Simulation summary

According to PBEsol, Rb2AgRhCl6(1 1 0) surface in Fm-3m, no. 225 (7.0 Å film) has a calculated energy band gap of 0.6 eV.

At the B1WC level, ordered Ga0.6Al0.4As0.6P0.2Sb0.2 in C2, no. 5 shows a calculated energy band gap of 1.4 eV.